crystal  symmetry  case  theory  remark  magnetic moment per atom [μ_B/atom]
chromium titanium sulfide Cr2TiS4  C2/m  uniaxial strain ∥ [001]: -2%  hybrid DFT (HSE06)  -  0.86
MnFePt2  Pmmm  -  DFT-PBE  not the ground state  1.89